Computed values

compound	symmetry	method	remark	result
Co4TeO8	P-1	r2SCAN+U shifted to the HSE06 gap	-	theoretical absorption threshold measured from the band-gap energy 0.16 eV; direct optical absorption onset E_onset at 10 μm⁻¹ 2.60 eV; absorption coefficient at 589 nm from direct transitions 0.00 per μm; maximum theoretical PV efficiency for a 0.5-micrometer-thick absorber (direct absorption only) 13.2 %
Ca3Cr2O7	Cmc2_1	r2SCAN+U shifted to the HSE06 gap	-	theoretical absorption threshold measured from the band-gap energy 0.05 eV; direct optical absorption onset E_onset at 10 μm⁻¹ 2.72 eV; absorption coefficient at 589 nm from direct transitions 0.00 per μm; maximum theoretical PV efficiency for a 0.5-micrometer-thick absorber (direct absorption only) 11.9 %
zinc oxide	P3m1	r2SCAN shifted to the HSE06 gap	-	theoretical absorption threshold measured from the band-gap energy 0.01 eV; direct optical absorption onset E_onset at 10 μm⁻¹ 3.10 eV; absorption coefficient at 589 nm from direct transitions 0.00 per μm; maximum theoretical PV efficiency for a 0.5-micrometer-thick absorber (direct absorption only) 13.2 %
NaAg2ICl8	P2/m	r2SCAN+rVV10 shifted to the HSE06 gap	-	theoretical absorption threshold measured from the band-gap energy 0.08 eV; direct optical absorption onset E_onset at 10 μm⁻¹ 1.67 eV; absorption coefficient at 589 nm from direct transitions 1.2 per μm; maximum theoretical PV efficiency for a 0.5-micrometer-thick absorber (direct absorption only) 24.8 %
RbAuSeS2	C2/c	r2SCAN+rVV10 shifted to the HSE06 gap	-	theoretical absorption threshold measured from the band-gap energy 0.27 eV; direct optical absorption onset E_onset at 10 μm⁻¹ 2.78 eV; absorption coefficient at 589 nm from direct transitions 0.00 per μm; maximum theoretical PV efficiency for a 0.5-micrometer-thick absorber (direct absorption only) 9.3 %
In2S3	I41/amd	r2SCAN shifted to the HSE06 gap	-	theoretical absorption threshold measured from the band-gap energy 0.65 eV; direct optical absorption onset E_onset at 10 μm⁻¹ 3.24 eV; absorption coefficient at 589 nm from direct transitions 0.34 per μm; maximum theoretical PV efficiency for a 0.5-micrometer-thick absorber (direct absorption only) 12.5 %
Mn8O10Cl3	P1	r2SCAN+U shifted to the HSE06 gap	-	theoretical absorption threshold measured from the band-gap energy 0.01 eV; direct optical absorption onset E_onset at 10 μm⁻¹ 3.63 eV; absorption coefficient at 589 nm from direct transitions 0.00 per μm; maximum theoretical PV efficiency for a 0.5-micrometer-thick absorber (direct absorption only) 9.7 %
Sr2HoPaBi4	P2/m	r2SCAN+rVV10 shifted to the HSE06 gap	4f levels left out	theoretical absorption threshold measured from the band-gap energy 0.10 eV; direct optical absorption onset E_onset at 10 μm⁻¹ 1.06 eV; absorption coefficient at 589 nm from direct transitions 44 per μm; maximum theoretical PV efficiency for a 0.5-micrometer-thick absorber (direct absorption only) 9.9 %
ordered CdTe0.5S0.5	I-42d	r2SCAN+rVV10 shifted to the HSE06 gap	-	theoretical absorption threshold measured from the band-gap energy 0.12 eV; direct optical absorption onset E_onset at 10 μm⁻¹ 2.99 eV; absorption coefficient at 589 nm from direct transitions 4.4 per μm; maximum theoretical PV efficiency for a 0.5-micrometer-thick absorber (direct absorption only) 26.4 %
Na3UI2Cl6	C2/m	r2SCAN+U shifted to the HSE06 gap	-	theoretical absorption threshold measured from the band-gap energy 0.05 eV; direct optical absorption onset E_onset at 10 μm⁻¹ 1.76 eV; absorption coefficient at 589 nm from direct transitions 6.6 per μm; maximum theoretical PV efficiency for a 0.5-micrometer-thick absorber (direct absorption only) 26.4 %
Sr2AgSbO6	P2_1/c	r2SCAN shifted to the HSE06 gap	-	theoretical absorption threshold measured from the band-gap energy 0.15 eV; direct optical absorption onset E_onset at 10 μm⁻¹ 2.69 eV; absorption coefficient at 589 nm from direct transitions 0.00 per μm; maximum theoretical PV efficiency for a 0.5-micrometer-thick absorber (direct absorption only) 9.1 %
BiTeAt	P3m1	r2SCAN+rVV10 shifted to the HSE06 gap	-	theoretical absorption threshold measured from the band-gap energy 0.08 eV; direct optical absorption onset E_onset at 10 μm⁻¹ 1.94 eV; absorption coefficient at 589 nm from direct transitions 16 per μm; maximum theoretical PV efficiency for a 0.5-micrometer-thick absorber (direct absorption only) 29.4 %
YPS4	C2/m	r2SCAN+rVV10 shifted to the HSE06 gap	-	theoretical absorption threshold measured from the band-gap energy 0.42 eV; direct optical absorption onset E_onset at 10 μm⁻¹ 3.76 eV; absorption coefficient at 589 nm from direct transitions 0.00 per μm; maximum theoretical PV efficiency for a 0.5-micrometer-thick absorber (direct absorption only) 4.5 %
CrAmO6	C2	r2SCAN+rVV10 shifted to the HSE06 gap	-	theoretical absorption threshold measured from the band-gap energy 0.01 eV; direct optical absorption onset E_onset at 10 μm⁻¹ 3.23 eV; absorption coefficient at 589 nm from direct transitions 0.00 per μm; maximum theoretical PV efficiency for a 0.5-micrometer-thick absorber (direct absorption only) 11.7 %
vanadium fluorophosphate	P-1	r2SCAN+U shifted to the HSE06 gap	-	theoretical absorption threshold measured from the band-gap energy 0.15 eV; direct optical absorption onset E_onset at 10 μm⁻¹ 3.89 eV; absorption coefficient at 589 nm from direct transitions 0.00 per μm; maximum theoretical PV efficiency for a 0.5-micrometer-thick absorber (direct absorption only) 9.7 %
CsRuIO6	P312	r2SCAN shifted to the HSE06 gap	-	theoretical absorption threshold measured from the band-gap energy 0.07 eV; direct optical absorption onset E_onset at 10 μm⁻¹ 2.05 eV; maximum theoretical PV efficiency for a 0.5-micrometer-thick absorber (direct absorption only) 20.1 %
CoFe3Sb2(PO4)6	R3	r2SCAN+U shifted to the HSE06 gap	-	theoretical absorption threshold measured from the band-gap energy 0.04 eV; direct optical absorption onset E_onset at 10 μm⁻¹ 4.25 eV; absorption coefficient at 589 nm from direct transitions 0.00 per μm; maximum theoretical PV efficiency for a 0.5-micrometer-thick absorber (direct absorption only) 7.3 %
Rb3La2AcTe6	C2/m	r2SCAN+rVV10 shifted to the HSE06 gap	-	theoretical absorption threshold measured from the band-gap energy 0.47 eV; direct optical absorption onset E_onset at 10 μm⁻¹ 2.92 eV; absorption coefficient at 589 nm from direct transitions 0.00 per μm; maximum theoretical PV efficiency for a 0.5-micrometer-thick absorber (direct absorption only) 5.8 %
LuScCCl2	P3m1	r2SCAN+rVV10 shifted to the HSE06 gap	-	theoretical absorption threshold measured from the band-gap energy 0.27 eV; direct optical absorption onset E_onset at 10 μm⁻¹ 1.95 eV; absorption coefficient at 589 nm from direct transitions 22 per μm; maximum theoretical PV efficiency for a 0.5-micrometer-thick absorber (direct absorption only) 20.4 %
Rb2TiI2Cl4	I4/mmm	r2SCAN+rVV10 shifted to the HSE06 gap	-	theoretical absorption threshold measured from the band-gap energy 0.09 eV; direct optical absorption onset E_onset at 10 μm⁻¹ 2.70 eV; absorption coefficient at 589 nm from direct transitions 0.00 per μm; maximum theoretical PV efficiency for a 0.5-micrometer-thick absorber (direct absorption only) 12.2 %
RbLiTlBi	R3m	r2SCAN+rVV10 shifted to the HSE06 gap	-	theoretical absorption threshold measured from the band-gap energy 0.68 eV; direct optical absorption onset E_onset at 10 μm⁻¹ 1.25 eV; absorption coefficient at 589 nm from direct transitions 36 per μm; maximum theoretical PV efficiency for a 0.5-micrometer-thick absorber (direct absorption only) 7.7 %
Zn3MnO4	Pmn2_1	r2SCAN+U shifted to the HSE06 gap	-	theoretical absorption threshold measured from the band-gap energy 0.06 eV; direct optical absorption onset E_onset at 10 μm⁻¹ 3.75 eV; absorption coefficient at 589 nm from direct transitions 4.2 per μm; maximum theoretical PV efficiency for a 0.5-micrometer-thick absorber (direct absorption only) 27.7 %
GeIrS	P2_1/c	r2SCAN shifted to the HSE06 gap	-	theoretical absorption threshold measured from the band-gap energy 0.30 eV; direct optical absorption onset E_onset at 10 μm⁻¹ 2.17 eV; absorption coefficient at 589 nm from direct transitions 8.4 per μm; maximum theoretical PV efficiency for a 0.5-micrometer-thick absorber (direct absorption only) 21.5 %
LaScO2Te	Cmcm	r2SCAN shifted to the HSE06 gap	-	theoretical absorption threshold measured from the band-gap energy 0.48 eV; direct optical absorption onset E_onset at 10 μm⁻¹ 2.80 eV; absorption coefficient at 589 nm from direct transitions 0.00 per μm; maximum theoretical PV efficiency for a 0.5-micrometer-thick absorber (direct absorption only) 9.6 %
Pr3CBr5	P-1	r2SCAN+rVV10 shifted to the HSE06 gap	4f levels left out	theoretical absorption threshold measured from the band-gap energy 0.22 eV; direct optical absorption onset E_onset at 10 μm⁻¹ 1.73 eV; absorption coefficient at 589 nm from direct transitions 22 per μm; maximum theoretical PV efficiency for a 0.5-micrometer-thick absorber (direct absorption only) 23.8 %
KHC5O4S2	P2_1/c	r2SCAN+rVV10 shifted to the HSE06 gap	-	theoretical absorption threshold measured from the band-gap energy 0.00 eV; direct optical absorption onset E_onset at 10 μm⁻¹ 3.77 eV; absorption coefficient at 589 nm from direct transitions 3.0 per μm; maximum theoretical PV efficiency for a 0.5-micrometer-thick absorber (direct absorption only) 23.6 %
Na2TlBiSe4	P2/m	r2SCAN+rVV10 shifted to the HSE06 gap	-	theoretical absorption threshold measured from the band-gap energy 0.90 eV; direct optical absorption onset E_onset at 10 μm⁻¹ 1.73 eV; absorption coefficient at 589 nm from direct transitions 9.7 per μm; maximum theoretical PV efficiency for a 0.5-micrometer-thick absorber (direct absorption only) 5.2 %
AgAlSnTe4	I-4	r2SCAN+rVV10 shifted to the HSE06 gap	-	theoretical absorption threshold measured from the band-gap energy 0.46 eV; direct optical absorption onset E_onset at 10 μm⁻¹ 1.98 eV; absorption coefficient at 589 nm from direct transitions 24 per μm; maximum theoretical PV efficiency for a 0.5-micrometer-thick absorber (direct absorption only) 19.2 %
MnPaCl6	P-31m	r2SCAN+U+rVV10 shifted to the HSE06 gap	-	theoretical absorption threshold measured from the band-gap energy 0.11 eV; direct optical absorption onset E_onset at 10 μm⁻¹ 5.58 eV; absorption coefficient at 589 nm from direct transitions 0.00 per μm; maximum theoretical PV efficiency for a 0.5-micrometer-thick absorber (direct absorption only) 7.8 %
Tl3NbSe2S2	Fmm2	r2SCAN shifted to the HSE06 gap+SOC	-	theoretical absorption threshold measured from the band-gap energy 0.34 eV; direct optical absorption onset E_onset at 10 μm⁻¹ 2.77 eV; absorption coefficient at 589 nm from direct transitions 0.00 per μm; maximum theoretical PV efficiency for a 0.5-micrometer-thick absorber (direct absorption only) 13.1 %
Ag4BrClF2	Pmmn	r2SCAN shifted to the HSE06 gap	-	theoretical absorption threshold measured from the band-gap energy 1.03 eV; direct optical absorption onset E_onset at 10 μm⁻¹ 3.53 eV; absorption coefficient at 589 nm from direct transitions 0.00 per μm; maximum theoretical PV efficiency for a 0.5-micrometer-thick absorber (direct absorption only) 5.5 %
Na3Cd2OsO6	C2/m	r2SCAN shifted to the HSE06 gap	-	theoretical absorption threshold measured from the band-gap energy 0.08 eV; direct optical absorption onset E_onset at 10 μm⁻¹ 2.83 eV; absorption coefficient at 589 nm from direct transitions 0.00 per μm; maximum theoretical PV efficiency for a 0.5-micrometer-thick absorber (direct absorption only) 10.3 %